Calculations on hexagonal MgO in P6_3/mmc with PBE0@PBE yield a calculated bandgap energy of 4.73 eV. As measured, MgO (Fm-3m) has a band gap of 7.6 eV.
Calculations on trigonal GeBiSb3Te7 in P3m1 with rev-vdW-DF2 yield a calculated bandgap energy of 0.17 eV.